a parallel bilayer of PtS2 on GaS with its upper layer shifted 7/12 of the cell's long diagonal from AbbA AbC stacking, sites lettered from the bottom, anions in capitals, strained to a common lattice, AbbA BcA is at 1/3 | r2SCAN+rVV10 (remark: not checked against measurements) | E_rel vs. AbbA BcA stacking: 10.81 meV per unit cell | interlayer separation measured between the facing planes of atoms: 3.152 Å | dipole potential step (upper vacuum relative to lower vacuum): -99.2 mV
untwisted (0°) bilayer of CdBr2 atop InSe with the bottom-to-top stacking sequence AbbA CaB, sites lettered from the bottom, anions in capitals, strained to a common lattice | LDA (remark: not checked against measurements) | E_rel vs. AbbA BcA stacking: 0.63 meV per unit cell | interlayer separation measured between the facing planes of atoms: 2.971 Å | dipole potential step (upper vacuum relative to lower vacuum): 103.5 mV | wavenumber of the rigid-layer shear mode: 13.8 cm-1 | rigid-layer breathing mode frequency: 24.8 cm-1
a parallel bilayer of ZrSe2 on GaSe midway between AbbA BcA and AbbA CaB stacking, sites lettered from the bottom, anions in capitals, strained to a common lattice | LDA (remark: not checked against measurements) | E_rel vs. AbbA BcA stacking: 26.12 meV per unit cell | interlayer separation measured between the facing planes of atoms: 3.098 Å | dipole potential step (upper vacuum relative to lower vacuum): -109.9 mV
a parallel bilayer of SnSe2 on GaSe midway between AbbA BcA and AbbA CaB stacking, sites lettered from the bottom, anions in capitals, strained to a common lattice | r2SCAN+rVV10 (remark: not checked against measurements) | E_rel vs. AbbA BcA stacking: 16.73 meV per unit cell | interlayer separation measured between the facing planes of atoms: 3.360 Å | dipole potential step (upper vacuum relative to lower vacuum): -38.7 mV
untwisted (0°) bilayer of HfS2 atop GaS with the bottom-to-top stacking sequence AbbA CaB, sites lettered from the bottom, anions in capitals, strained to a common lattice | optB86b-vdW (remark: not checked against measurements; sensitive to the choice of valence shells) | E_rel vs. AbbA BcA stacking: 11.35 meV per unit cell | interlayer separation measured between the facing planes of atoms: 3.100 Å